Computed values

[r2SCAN+rVV10] ordered CdSn0.5Si0.5As2 (space group I-4), (001) slab, outermost layer half a layer of CdSn, subsurface 2 As, from the bulk band edges: valence band maximum below the vacuum level = 4.83 eV
[r2SCAN with HSE06 band edges] Mg2ZnS3 (space group Cc), F-on-S substitution (F(S)), site 4a at 0.38 0.24 0.62: zero-phonon line (ZPL) for hole capture at q = 0 = 3.27 eV, dFC (hole capture, initial charge state 0) = 1.19 eV, mean phonon energy of the q → q + 1 hole-capture transition with q = 0 = 28 meV, lower-bound Huang-Rhys factor for capture of a hole by the defect with charge 0 = 43.3, classical activation barrier to radiationless hole capture at a centre of charge 0 = 0.90 eV, PL peak position for radiative hole capture by the 0 charge state = 2.08 eV